Computed values

We ran transition-state theory with Eckart tunneling on ωB97M-V//ωB97X-D3(BJ) on the gas-phase oxidative addition Ir(EtCp)(CO) + H2O → IrH(EtCp)(OH)(CO) (remark: this method missed its lab check on rates; needs a change of spin, so may be far slower; another path, which needs no crossing of spins, may set the rate; overstated, as the saddle lies below the reactants; may be far slower at low pressure; strong spin-orbit coupling is left out) and found that its log10 P_rxn (per collision, singlet channel, T = 100 °C, high-pressure limit) is -2.0, its log10 P_rxn (per collision, singlet channel, T = 200 °C, high-pressure limit) is -2.7, its log10 P_rxn (per collision, singlet channel, T = 300 °C, high-pressure limit) is -3.2 and its log10 P_rxn (per collision, singlet channel, T = 400 °C, high-pressure limit) is -3.5.
When the reaction O2* → 2 O* on Rh(211) precovered with 1.7 (MeCp) per nm² (1.78 nm² cell) is calculated with RPBE//rev-vdW-DF2 (remark: the layer has a lower arrangement that the search missed; counts from the reactant's rearranged layer; the top may be too high, as its layer is in a higher form than the reactant's; the clean surface's value is doubtful; the clean surface's cell may differ in width), the transition-state energy relative to that on the clean surface, both referenced to the gas phase is -0.05 eV.
When a silicon dangling bond back-bonded to three silicon atoms near the interface of SiO2 with Si(001) (0.7 Å into the Si from interface 2, total charge 0, reaction: Si• + H2 → Si-H + H) is calculated with DFT (r2SCAN) (remark: one path at one site in one model; an end point may not be fully relaxed; the same calculation in HSE06 missed its lab check), the ΔE(∞), reactants and products each at infinite separation is 1.25 eV.
We ran DD-PBE0 on HSE06 geometries on a vanadium substitutional on silicon adjacent to a beryllium substitutional on silicon in 4H-SiC (4H polytype, charge 0, spin 1/2, on the hexagonal site of Si and the quasi-cubic site of Si, about C1 symmetry, nucleus: V with 4 C at 1.85 to 1.97 Å, part of the defect, 4.45 Å from the atom with the most spin) and found that its spin-up minus spin-down electron count in the atom's Voronoi cell is 0.011 electrons.
We ran r2SCAN+rVV10 on the etch step (*O)Si(OH)3 + H2O(g) → *OH + Si(OH)4(g) (H2O breaking the last Si-O back bond; once the site has reacted with 2 H2O) on amorphous SiO2 surface with 1.4 free OH/nm² (at the Si atom initially coordinated to four O atoms at 1.62, 1.63, 1.63 and 1.64 Å, breaking the 1.64 Å bond, 1.45 nm² supercell) (remark: one patch of a glass that a learned potential made; one site of one small amorphous model; the surface is metastable, as it has a lower form; charges from the smooth valence density) and found that its Bader charge QB (reacting Si, TS) is 3.22 e and its Bader charge QB (reacting H, TS) is 0.70 e.
We ran r2SCAN on PBEsol geometries on amorphous Ru65Mo35 (a-Ru65Mo35) (melt-quench model) (remark: a learned potential made the glass) and found that its electronic DOS N(εF) per atom is 0.86 states/(eV atom).
When Al diffusion along the Σ3 (110) twist grain boundary in bcc Mo is calculated with DFT (r2SCAN) (remark: this method missed its lab check), the migration energy of the Al–vacancy pair on Mo sites along [1-12] is 1.38 eV and the migration energy of the Al–vacancy pair on Mo sites along [1-1-1] is 1.13 eV.
We ran hybrid DFT (HSE06) on a bismuth substitutional on yttrium (Bi_Y) in cubic Y2O3 in Ia-3, #206 (at the Y site with 6 O neighbors (average distance 2.28 Å), spin moment 1 μB in the -1 charge state and 0 μB in the -2 charge state, with the -1 charge state in a metastable structure) (remark: one charge is never the lowest (negative U); such energies were too low in their lab check) and found that its vertical photoionization energy for electron emission from charge state -2 is 2.36 eV.
We ran harmonic transition-state theory on rev-vdW-DF2 on the surface reaction Si3H8(ads) → SiH3SiH2SiH2(ads) + H(ads) on Co/Si-terminated CoSi(100) initially covered with CH2CHCH2 at 3.4 per nm² (lateral cell area: 1.17 nm²) (remark: this method missed its lab check on clean surfaces' barriers; the layer rearranges into a higher form than its reference, and a lower one may exist) and found that its log10 of the reactive sticking coefficient at 300 °C, neglecting site blocking by the layer is 0.0.
When a nickel substitutional on aluminum (Ni_Al) in rhombohedral LaAlO3 in R-3c, #167 (M_tot = 1 μ_B at q = 0, M_tot = 2 μ_B at q = -1) is calculated with r2SCAN + one-dimensional multiphonon theory with HSE06 coupling (remark: from an extrapolated curve; other routes probably dominate; such values missed their lab check badly, and real capture can be far faster), the direct multiphonon hole capture cross-section at room temperature, charge state -1 is 2.9e-15 cm².
We ran r2SCAN+rVV10 on the band of the umbrella of GeH3 bonded to Si (mixed with the umbrella of GeH3 bonded to Ge; one mode per cell) at the reacting site after the step Ge2H6(g) → GeH3* + GeH3* (at two bonded surface atoms (bare Si and bare Ge)) on Si(110) covered with hydrogen except at the reacting site (A_cell = 1.3 nm²) (remark: not checked against measurements; the product may have lower forms) and found that its IIR per cell (E ⊥ surface) is 120 km/mol.
When Rh on Zr's site in monoclinic ZrO2 in P21/c (charge 0, spin 1/2, about C1 symmetry, nucleus: Zr with 7 O at 2.07 to 2.27 Å, 3.61 Å from the atom with the most spin) is calculated with DD-PBE0 on HSE06 geometries (remark: hardly checked against measurements for such a metal; the isotropic part is numerically unsure by about 3 MHz; the isotropic part lacks core polarization), the isotropic ⁹¹Zr HFCC is -3.78 MHz.